Calculated properties

With r²SCAN, we obtain for an O atom (bonded to 4 In; 3.62 Å from the defect) at an O vacancy (charge 0; the missing O was bonded to 4 In; nearest metals In at 2.0 Å, In at 2.1 Å, In at 2.5 Å, In at 2.7 Å and Ga at 3.4 Å) in amorphous indium gallium zinc oxide with an atomic ratio of In:Ga:Zn = 4:1:1 (remark: not checked against measurements; a learned potential made the glass; with the core hole its sign may differ) an initial-state oxygen 1s core-electron binding energy minus its mean value in the film without defects of -0.30 eV and an initial-state oxygen 1s core-electron binding energy minus that of the same atom without the defect of -0.30 eV.
With transition-state theory on RPBE//r2SCAN+rVV10, we obtain for the etch step (*O)2SiF2 + F(g) → (*O)SiF3 + *O• (F• breaking the Si-O back bond, from the Si side) on F-decorated α-quartz SiO2(0001), 9.7 F per nm² (1.44 nm² surface cell) (remark: r2SCAN+rVV10 missed its lab check on barriers; semilocal DFT tends to lower or remove radicals' barriers) a log10 of the gas-surface reaction rate per open site in s⁻¹ at 1 Torr and 25 °C, gas phase as the initial state of 2.1, a log10 of the gas-surface reaction rate per open site in s⁻¹ at 1 Torr and 250 °C, gas phase as the initial state of 2.8 and a log10 of the gas-surface reaction rate per open site in s⁻¹ at 1 Torr and 600 °C, gas phase as the initial state of 3.2.
Calculations on the etch step SF4(g) → F (on 1 Ge) + SF3 (on 1 Ge) (SF4 breaking its S-F bond) on bare Ge(111), with adatoms and rest atoms (2×2) (1.66 nm² surface cell) with HSE06-D3(BJ)//r2SCAN+rVV10 (remark: not checked against measurements) yield an E_a (from the adsorbed state) of 0.15 eV, a barrier height relative to the separated reactants of -0.21 eV, a reverse activation energy of 2.00 eV and an effective activation energy E_a,eff (greatest rise from any state to any later state) of 0.15 eV.
With scalar-relativistic r2SCAN, we obtain for a two-atom system of uncharged Ta and Hg in free space (lowest state identified, negative values mean the mercury end is negative) an electric dipole moment μ(r = 1 Å) of -0.60 D, an electric dipole moment μ(r = 1.1 Å) of -1.07 D, an electric dipole moment μ(r = 1.2 Å) of -1.71 D, an electric dipole moment μ(r = 1.3 Å) of -2.38 D, an electric dipole moment μ(r = 1.4 Å) of -2.91 D and an electric dipole moment μ(r = 1.5 Å) of -3.09 D.
Calculations on an O atom (bonded to 3 Ga; 3.03 Å from the defect) at an O vacancy (charge 0; the missing O was bonded to 3 Ga; nearest metals Ga at 1.4 Å, Ga at 1.6 Å, Ga at 2.6 Å, Ga at 3.3 Å and Ga at 3.3 Å) in amorphous ternary oxide containing gallium and zinc in a mole ratio of 5 to 1 with r²SCAN (remark: not checked against measurements; a learned potential made the glass; includes a lasting rearrangement of the glass; with the core hole its sign may differ) yield an initial-state oxygen 1s core-electron binding energy minus its mean value in the film without defects of 0.30 eV and an initial-state oxygen 1s core-electron binding energy minus that of the same atom without the defect of -0.21 eV.
With r²SCAN, we obtain for RuSi (space group Pm-3m) (under a constant hydrostatic pressure of 8 GPa, in tension along [111], other stresses relaxed, stress and strain counted from the hydrostatic state) a lowest vibrational frequency of a small supercell strained 5% in tension (rigid translations removed, imaginary shown as negative) of 3.35 THz and a lowest vibrational frequency of a small supercell strained 7.5% in tension (rigid translations removed, imaginary shown as negative) of 1.88 THz.
Calculations on the reaction HCHO* → HCO* + H* on Al-terminated D023-ZrAl3(110) with harmonic transition-state theory on r2SCAN+rVV10//rev-vdW-DF2 (remark: the same calculation in rev-vdW-DF2 missed its lab check on barriers) yield a lg(k_fwd/s⁻¹) at 200 °C of 2.2, a lg(k_fwd/s⁻¹) at 300 °C of 4.1, a lg(k_fwd/s⁻¹) at 400 °C of 5.4, a log10 k_b (s⁻¹ per site, unit coverages) at 300 °C of 7.2 and a common logarithm of the reaction probability per molecule striking the surface from the gas at 300 °C of 0.0.
Calculations on Ti5Si3 deposited by thermal ALD on Si/Ti-terminated Ti5Si3(0001), Ti(CH3CH(CH3)O)4 then SiH3N(CH3)2 (doses: 10 Pa for 2 s then 100 Pa for 10 s, with 5 s purges) with a mean-field microkinetic model on optB88-vdW//rev-vdW-DF2 (worse than guessing on published processes) (remark: this model missed its lab check; the model has no sink for the precursor's carbon, so any that stays limits growth; no growth of Ti5Si3, with solid SiC favoured; that may be false, as this functional puts deposition too far uphill) yield a net growth per cycle (GPC) of Si at 400 °C of 0.00 atoms/nm² and a net growth per cycle (GPC) of Ti at 400 °C of 0.00 atoms/nm².
Calculations on SiH3CH3* → CH3* + SiH3* on Cl-precovered, Si-terminated CoSi2(111) (9.9 Cl/nm²) (surface cell area 1.12 nm²) with harmonic transition-state theory on RPBE//rev-vdW-DF2 (remark: the layer has a lower arrangement that the search missed; the surface itself rearranges; may include a further rebuilding of the surface; no saddle, and the path may rise further) yield a decadic logarithm of the reactive sticking coefficient at 300 °C in the absence of blocking by the layer of -30.7.
With HSE06, we obtain for C on O's site next to a vacancy of O in monoclinic HfO2 (space group P21/c) (on the O site with 4 Hf neighbours at a mean 2.20 Å and the O site with 3 Hf neighbours at a mean 2.08 Å, net spin 0 μB at charge +2 and 1 μB at charge +1, in a metastable form at charge +1) (remark: it has rearranged away from the named sites; one charge is never the lowest (negative U); the host also self-traps holes; such energies were too low in their lab check) a vertical optical emission energy, defect to valence band, charge +1 before capture of 3.07 eV and a vertical optical transition energy for hole ionization at q = +2 of 5.58 eV.
With optB88-vdW//rev-vdW-DF2, we obtain for TiCl4(g) + 2 Si3H8(g) → TiSi2(s) + 2 SiCl2(g) + 4 H2(g) + 2 SiH4(g) (remark: this method missed its lab check, putting depositions too far uphill) a reaction energy from total electronic energies of 2.48 eV, a free energy of reaction, ΔG_r, at 200 °C and a partial pressure of 1 bar for each gas of -0.40 eV, a free energy of reaction, ΔG_r, at 300 °C and a partial pressure of 1 bar for each gas of -0.93 eV and a free energy of reaction, ΔG_r, at 400 °C and a partial pressure of 1 bar for each gas of -1.46 eV.
With DD-PBE0 on HSE06 geometries, we obtain for Y at the Hf position adjacent to La at the Hf position (Y_Hf–La_Hf) in HfZrO4 (space group Pc) (polar orthorhombic phase, Hf and Zr in alternate (001) planes, charge -1, spin 1/2, about C1 symmetry, nucleus: Zr with 7 O at 2.04 to 2.30 Å, 4.04 Å from the atom with the most spin) (remark: this charge is never the stable one; the isotropic part lacks core polarization) a ⁹¹Zr anisotropic hyperfine coupling constant b (A∥ = a + 2b) of -5.42 MHz.
With ωB97X-D3(BJ), we obtain for the gas-phase ligand exchange Co(tmeda)Cl2 + Zn(C2H5)2 → Co(tmeda)(C2H5)Cl + Zn(C2H5)Cl (tmeda: tetramethylethylenediamine) a new Co–C bond length in the first product of 2.00 Å, a Mayer's bond order for the new cobalt-carbon bond in the first-listed product of 0.94, a Hirshfeld charge q(Co) in the first product of 0.23 e, a newly formed Zn–Cl bond distance in product 2 of 2.11 Å, a MBO(Zn–Cl) for the new bond in the second product of 1.02 and a partial atomic charge of zinc in the second product (Hirshfeld method) of 0.50 e.
Calculations on the ligand transfer F* + SiCl4 → Cl* + SiFCl3, which hands Cl to a top Al atom (originally bonded to 5 F; already with 1 Cl in place of as many F) on α-AlF3(01-12) at its fivefold site (1.92 nm² cell) with transition-state theory on ωB97M-V//r2SCAN+rVV10 (remark: r2SCAN+rVV10 missed its lab check on barriers; other bonds change too; the barrier may be largely the molecule's release from another site) yield a log10 of the gas-surface reaction rate per open site in s⁻¹ at 1 Torr and 150 °C, gas phase as the initial state of 2.0, a log10 of the gas-surface reaction rate per open site in s⁻¹ at 1 Torr and 250 °C, gas phase as the initial state of 1.7, a log10 of the gas-surface reaction rate per open site in s⁻¹ at 1 Torr and 350 °C, gas phase as the initial state of 1.5, a log10 of the rate constant (s⁻¹) from the adsorbed state at 150 °C of 6.2, a log10 of the rate constant (s⁻¹) from the adsorbed state at 250 °C of 7.2 and a log10 of the rate constant (s⁻¹) from the adsorbed state at 350 °C of 8.0.
With r2SCAN+rVV10//rev-vdW-DF2, we obtain for the reaction HCOOH* → HCO* + OH* on Ru(10-15) precovered with 1.8 acac per nm² (1.69 nm² cell, acac: acetylacetonate) (remark: the same calculation in rev-vdW-DF2 missed its lab check on clean surfaces' barriers) a barrier height from the adsorbed reactant to the transition state of 0.45 eV and a reverse activation energy relative to the separately adsorbed products of 1.43 eV.
With DD-PBE0 on HSE06 geometries, we obtain for Rh at an interstitial site (Rh_i) in beta-Si3N4 (charge 0, spin 1/2, about C1 symmetry, nucleus: Si with 4 N at 1.74 to 1.76 Å, 2.52 Å from the atom with the most spin) (remark: the isotropic part lacks core polarization) a ²⁹Si a_iso of 5.35 MHz and a ²⁹Si anisotropic hyperfine parameter b (with A∥ = a + 2b) of 0.30 MHz.
With rev-vdW-DF2, we obtain for SiH2I adsorbed on Si-terminated Mo3Si(110) precovered with 8.9 Cl per nm² (1.35 nm² cell) (remark: the layer rearranges into a higher form than its reference, and a lower one may exist) a Bader net charge Q_ads of 0.07 e, a ΔΦ_ads of -0.25 eV and a highest harmonic wavenumber of the adsorbate of 2194 1/cm.
With PBEsol ΔSCF on r2SCAN geometries, we obtain for H at an interstitial site adjacent to Cu at the Ga position (H_i–Cu_Ga) in GaAs (charge -1, atom: Cu with 1 H at 1.72 Å and 3 As at 2.32 Å, part of the defect) (remark: such values missed their lab check, which had only other elements; one k-point can split like atoms by about 0.3 eV) a Cu 2p core-level binding energy shift relative to substitutional Cu on the Ga site in charge state -2 of 0.57 eV.
With r2SCAN ΔSCF on r2SCAN+rVV10 geometries, we obtain for a C atom (bonded to 3 F and C; one of 2 alike) of intact adsorbed hexafluoroacetylacetone (enol) on TiN(111) covered by 2/3 ML O + 1/3 ML OH, both on the N sites that continue the bulk lattice (adsorption density 1.08 nm⁻²) (remark: not checked against measurements; an idealized termination; a bond of the surface opens) a core-level C 1s binding-energy shift (relative to C bonded to 3 F and C in gaseous Hhfac, a mean over 2 such atoms, after adding the adsorbate-free surface's work function) of -3.51 eV, an initial-state part of the C 1s shift (relative to C bonded to 3 F and C in gaseous Hhfac, a mean over 2 such atoms, after adding the adsorbate-free surface's work function) of -1.85 eV and a final-state (screening) part of the C 1s shift (relative to C bonded to 3 F and C in gaseous Hhfac, a mean over 2 such atoms, after adding the adsorbate-free surface's work function) of -1.66 eV.
With a mean-field microkinetic model on RPBE//rev-vdW-DF2 (worse than guessing on published processes), we obtain for thermal ALD of W on W(110) from W(CH3)6, then H2O (doses: 10 Pa for 2 s then 100 Pa for 10 s, with 5 s purges) (remark: this model missed its lab check; the model has no sink for the precursor's carbon, so any that stays limits growth; saturation is unsure, as dense layers rebuild the surface; no growth of W; that may be false, as this functional puts deposition too far uphill) a net growth per cycle (GPC) of W at 100 °C of 0.00 atoms/nm², a net growth per cycle (GPC) of W at 200 °C of 0.00 atoms/nm² and a net growth per cycle (GPC) of W at 300 °C of 0.00 atoms/nm².
With ωB97X-D3(BJ), we obtain for the gas-phase protolysis Ni(CH2CHCH2)Cp + CH3SH → Ni(CH2CHCH2)(CH3S) + CpH a new Ni–S bond length in the first product of 2.11 Å, a Mayer's bond order for the new nickel-sulfur bond in the first-listed product of 0.85, a Hirshfeld charge q(Ni) in the first product of 0.08 e, a newly formed H–C bond distance in product 2 of 1.11 Å and a MBO(H–C) for the new bond in the second product of 0.92.
With HSE06, we obtain for substitutional aluminum (Al_Zn) near the interface in an amorphous Al2O3-on-InGaZn4O7 stack, both layers amorphous (distance to interface 2 = 6.9 Å, in a-InGaZn4O7, O coordination number 4) (remark: one site in one model) a net magnetic moment (spin only) in charge state +1 of 0.00 μB, a d(Al–O), shortest bond of the Al atom, q = +1 of 1.749 Å and a Q(Al) from IAO analysis, charge state +1 of 1.14 e.
With HSE06-D3(BJ)//r2SCAN+rVV10, we obtain for the reaction Pd(hfac)* + Cl* + Hhfac(g) → Pd(hfac)2* + HCl(g) at a top Pd atom (originally bonded to 4 Cl) on (110) surface of α-PdCl2 (1.55 nm² surface cell) (remark: not checked against measurements; a state may be metastable) a reaction energy of ligand uptake of 0.80 eV.
Calculations on B interstitial near the amorphous SiO2/amorphous InGaZnO4 interface (on the a-SiO2 side, 0.6 Å from interface 2, bonds to O: 3 at charge +3, 3 at charge +1) with HSE06 (remark: one site in one model; this method missed its lab check) yield an a_iso (11B, atom with the most spin, q = +2) of 513.2 MHz.